Crystal & Symmetry & Case & Theory & Remark & Result \\
\hline
CH3N(ads) → CH2N(ads) + H(ads) on the Co(0001) surface & - & - & r2SCAN+rVV10//rev-vdW-DF2 & not checked against measurements & ΔE_rxn (species adsorbed separately) -0.07 eV \\
4H-SiC & P63mc & Pd atom occupying a C lattice site (Pd_{C}), on the 2b site with 4 Si neighbours at a mean 1.88 Å & HSE06 & a charge may not be stable & lowest stable charge state -1 e \\
HfSiO4 & I41/amd & Ru on Hf's site, with the pure elements as reservoirs & HSE06 & a hybrid suits this metal reservoir poorly; not checked against measurements & formation energy for E_F in the middle of the band gap 10.05 eV; preferred defect charge q with the electron chemical potential at mid-gap -1 e; formation energy at the VBM for charge state +2 9.00 eV; formation energy at the VBM for charge state +1 9.39 eV; formation energy at the VBM for charge state 0 10.78 eV; formation energy at the VBM for charge state -1 13.66 eV \\
gas-phase reaction InH2(CF3) → InH2 + CF3 & - & - & a collision-limit estimate on PBE0-D3(BJ) & not checked against measurements & common logarithm of an upper bound on the high-pressure-limit rate constant in s⁻¹ at 200 °C -10.2; common logarithm of an upper bound on the high-pressure-limit rate constant in s⁻¹ at 300 °C -5.5; common logarithm of an upper bound on the high-pressure-limit rate constant in s⁻¹ at 400 °C -2.1 \\
Cr(CO)6 adsorbed on bare anatase TiO2(101) & - & coverage 0.86 per nm², intact & r2SCAN+rVV10 & - & min. d(O–Ti), adsorbate O to surface Ti 2.55 Å; largest change in Cr-C bond length on adsorption -0.025 Å \\
intermetallic YRh5 & P6/mmm & r2SCAN structure & HSE06 + Boltzmann transport with a constant mean free path & not checked against measurements & [ρ(B) − ρ(0)]/ρ(0) (orbital, B ⊥ J, mean of three axes, Bλ = 100 T nm) 3.5 %; [ρ(B) − ρ(0)]/ρ(0) (orbital, B ⊥ J, mean of three axes, Bλ = 1000 T nm) 60 %; longitudinal Lorentz-force magnetoresistance Δρ/ρ_0 (three-axis mean, B × mean free path = 100 T nm) 1.5 %; longitudinal Lorentz-force magnetoresistance Δρ/ρ_0 (three-axis mean, B × mean free path = 1000 T nm) 20 % \\
pair of neutral Cu and Rh atoms in vacuum & - & lowest electronic state found, spin-unrestricted & scalar-relativistic PBE0 & unlike r2SCAN's & twice the total spin projection (2S_z) at 1.6 Å 2 \\
polar orthorhombic (Pca21) HfO2 with Al on 12.5% of the cation sites and F on 6.25% of the anion sites & - & stress-free, one quasi-random Hf28Al4O60F4 cell, single domain, axis 1 the long one and 3 along the polarization as counted from fluorite & PBEsol & not checked against measurements; a more distorted form of the stress-free polar phase is lower & elastic constant C44 78 GPa; elastic constant C55 62 GPa; elastic constant C66 100 GPa \\
Σ5 (430)/(100)[001] asymmetric tilt grain boundary in CsCl-type RhAl & - & - & RPBE & not checked against measurements & work of separation (W_sep) 2.57 J/m^2 \\
InGaZnO4 quenched into the amorphous state at 3 K ps⁻¹ & - & O atom (bonded to 3 Ga; 3.80 Å from the defect) at interstitial H (charge +1; as a hydroxyl; nearest metals Ga at 2.4 Å, In at 2.6 Å, Zn at 2.7 Å, Zn at 2.7 Å and Ga at 2.9 Å) & r2SCAN & not checked against measurements; a learned potential made the glass; without the cell's charged background, about 0.2 eV higher per unit of positive charge; with the core hole its sign may differ & initial-state chemical shift of the O 1s binding energy from its mean in the defect-free film 0.71 eV; O 1s BE shift (initial state only, same atom, defective minus pristine) 0.08 eV \\
intermetallic CoAl & Pm-3m & Co randomly substituted for Al, 6.1 per 100 lattice sites, or 12% of the Al sites, begun with parallel moments & LDA on PBEsol geometries & - & average local moment magnitude 0.19 μB; maximum magnitude of the on-site magnetic moment 1.65 μB \\
gas-phase reaction Al(CH2CHCH2)I2 → AlI2 + CH2CHCH2 & - & - & RPBE//PBE0-D3(BJ) & not checked against measurements & heat of reaction, ΔH, at 298 K 202.3 kJ mol⁻¹ \\
WF6/Ta(110), clean surface & - & coverage 0.81 per nm², intact & r2SCAN+rVV10 & this method missed its lab check; at best metastable, as a reacted form is lower in r2SCAN+rVV10 & electronic adsorption energy ΔE_ads, exothermic negative -2.15 eV \\
Si & Fd-3m & periodically ordered alloy containing 1 Al_Si per 16 Si lattice sites, neutral Si15Al cell of symmetry F-43m, in tension along [111], other stresses relaxed & r2SCAN & - & E_strain at tensile strain ε = 1% 0.8 meV per atom; E_strain at tensile strain ε = 2.5% 5.2 meV per atom; E_strain at tensile strain ε = 5% 21.6 meV per atom; E_strain at tensile strain ε = 7.5% 49.6 meV per atom; E_strain at tensile strain ε = 10% 88.4 meV per atom; E_strain at tensile strain ε = 12.5% 136.7 meV per atom \\
Ru (hcp) sigma-7 (21-30)[0001] symmetric tilt boundary containing Ni & - & one solute atom per 0.61 nm² & r2SCAN & not checked against measurements; the host has moments that may be an artifact & ΔE_seg,FS from substitutional bulk Ru, solute in as-cleaved position, negative if bound -0.70 eV \\
monoclinic Ga2O3 & - & Mo atom occupying a Ga lattice site (Mo_{Ga}), in its lowest form at each charge & HSE06 & the supercell may bias an open shell's anisotropy; not checked against measurements & change in defect formation energy at -1.5% volumetric strain under hydrostatic deformation, charge state +2, Fermi level at the VBM 74 meV; change in defect formation energy at +1.5% volumetric strain under hydrostatic deformation, charge state +2, Fermi level at the VBM -74 meV; formation enthalpy change of the defect in charge state +2 with -2% equibiaxial strain in the (001) plane, Fermi energy at the valence-band edge 106 meV; formation enthalpy change of the defect in charge state +2 with +2% equibiaxial strain in the (001) plane, Fermi energy at the valence-band edge 65 meV; ΔE_f (q = +2, E_F = E_VBM) at -1% strain under uniaxial stress along [100] -22 meV; ΔE_f (q = +2, E_F = E_VBM) at +1% strain under uniaxial stress along [100] 25 meV \\
α-quartz SiO2 & P3221 & vacancy-H pair (V_{Si}–H_{i}), charge -3 & r2SCAN & - & Bader charge on a single O atom at 0.8 Å from the defect centre -1.61 e; Bader charge on a single Si atom at 1.7 Å from the defect centre 3.24 e; Bader charge on a single Si atom at 1.8 Å from the defect centre 3.21 e; Bader charge on a single O atom at 2.1 Å from the defect centre -1.61 e; Bader charge on a single O atom at 2.5 Å from the defect centre -1.60 e; Bader charge on a single O atom at 2.7 Å from the defect centre -1.54 e \\
SiH3CH3 adsorbed on Cu(111) & - & - & r2SCAN+rVV10//rev-vdW-DF2 & the same calculation in rev-vdW-DF2 missed its lab check & adsorbate binding energy (negative = attractive) -0.75 eV; formation energy relative to CH4(g), SiH4(g) and H2(g) -0.49 eV \\
MoF6 adsorbed on amorphous Al2O3 with 7.2 F per nm² & - & coverage 0.90 per nm², intact & r2SCAN+rVV10 & one small patch, and a learned potential made the glass; the surface is metastable, as it has a lower form; at best metastable, as a reacted form is lower in r2SCAN+rVV10 & deformation energy of the surface 0.24 eV; deformation energy of the adsorbate 0.24 eV; interaction energy between the distorted adsorbate and distorted surface -1.25 eV; nonlocal dispersion component of E_ads -0.25 eV \\
otherwise H-passivated Si(001)-2×1 surface with non-rebonded SB steps & - & reaction Cl* + H* → HCl(g) (recombinative desorption) at two neighbouring atoms of a step's edge (Ge-Cl and Ge-H), 4.73 nm² cell & HSE06-D3(BJ)//r2SCAN+rVV10 with a CCSD(T) cluster correction & not checked against measurements; a state with two lone dangling bonds may have a lower, spin-polarized form & reaction energy to the adsorbed products, before desorption 2.23 eV \\
the aqueous cleavage of the Y-O bond of YCl2(H2O)-OY(OH)2(H2O) (a cluster model of Y2O3) by HF2⁻ & - & 3 further explicit waters, etchant at 1 mol/L, a path on which the metal first binds the new group & r2SCAN-D4/SMD//B3LYP-D4 & this method missed its lab check; includes the metal's uptake of water; the metal may hold too few waters; forms with a further bridge, which can be much lower, were left out & G_rel of intermediate 3 (bond intact, new non-H2O ligand on metal, zero at separated reactants, 25 °C) -133.6 kJ mol⁻¹; ΔG(TS4) vs. separated reactants (Y–O cleavage, 25 °C) -119.2 kJ mol⁻¹; Gibbs free energy of the product complex relative to the separated reactants at 25 °C -124.7 kJ mol⁻¹ \\
free-standing (101) slab of tetragonal (P42/nmc) HfO2 with 5 cation layers & - & indexed on a 3.6 × 3.6 × 5.2 Å cell, with 3 H2O taken up on each face per 45 Å² cell & one-shot HSE06 on r2SCAN+rVV10 orbitals and geometries & the same calculation in r2SCAN+rVV10 missed its lab check; it may have no barrier to the lower form; only metastable & surface energy σ (mean of both faces, relative to the crystal and free H2O at 0 K) -0.03 J/m^2; E_ads per H2O on the clean slab (negative if exothermic) -1.142 eV \\
amorphous oxide with a metal composition of In:Ga:Zn = 2:1:1 & - & Zn atom (bonded to 4 O; 3.30 Å from the defect) at an O vacancy holding two H (charge 0; as two H on metals; the missing O was bonded to 1 In, 1 Ga and 2 Zn; nearest metals In at 1.9 Å, Ga at 2.0 Å, Zn at 2.1 Å, Zn at 2.2 Å and Zn at 3.6 Å) & HSE06 on r2SCAN geometries & such values missed their lab check; a learned potential made the glass & ⁶⁷Zn NQCC (C_Q) 18.1 MHz \\
BuOH adsorbed on bare monoclinic WO3(001) & - & coverage 0.92 per nm², intact & HSE06-D3//r2SCAN+rVV10 & - & electronic adsorption energy ΔE_ads, exothermic negative -1.34 eV \\